| crystal | space group | case | functional | refractive index at λ = 589 nm from the Bethe–Salpeter equation | experiment |
|---|---|---|---|---|---|
| At3 Cs1 Rb2 | No. 164 | (0001) plane strained biaxially by -0.5% | HSE06+BSE | 2.055 | - |
| ordered Cs0.25K0.75HO | No. 1 | - | HSE06+BSE | 1.734 | - |
| GaAl2P3 | P3m1 | - | HSE06+BSE | 3.261 | - |
| ordered Ba0.5Sr2.5SiO5 | No. 42 | (001) plane strained biaxially by -3.6% | G0W0+BSE | 1.882 | - |
| K2LuGaO4 | P2/m | - | HSE06+BSE | 1.967 | - |
| aluminum nitride | No. 225 | (001) plane strained biaxially by -0.5% | HSE06+BSE | 2.381 | unstrained AlN (P63mc): refractive index = 2.15 (infrared) |
| YAlO3 | Pnma | at 9 GPa | HSE06+BSE | 2.033 | YAlO3 (orthorhombic, Pnma) at ambient pressure: refractive index = 1.938 (single crystal, at 589 nm, birefringent) |
| ordered Ga0.5Al0.5N | No. 115 | (001) plane strained biaxially by +0.8% | G0W0+BSE | 2.309 | - |
| ordered Ga0.75Al0.25N | No. 38 | - | HSE06+BSE | 2.389 | - |
| MgZnSe2 | Pmn21 | - | HSE06+BSE | 2.633 | - |
| C1 Ga3 Ge1 N3 | No. 6 | same cell size and shape as Ga3SiCN3 | HSE06+BSE | 2.546 | - |
| Ca2 Mg1 Se3 | No. 71 | - | G0W0+BSE | 2.422 | - |